Task: estimate the rMS-RPBEl result for the (001) face of Mg4Co (space group C2/c, No. 15) (15.6 Å film).
Answer: D(E) averaged from about 0.2 eV below to about 0.2 eV above E_F 0.475 states/eV per atom, spin polarization near the Fermi level -18.58 % and largest atomic spin magnetic moment 1.261 Bohr magnetons

Task: estimate the rMGGAC result for a (100) surface slab of LaRhPdSbAs (about 9 Å thick (on the ordered crystal's own axes), with Ir for the outermost Rh).
Answer: D(E) averaged from about 0.2 eV below to about 0.2 eV above E_F 0.514 states/eV per atom